Simulation summary

CdMoTeO6 (P-421m) by r2SCAN+D4 → formation enthalpy -1.68 eV atom⁻¹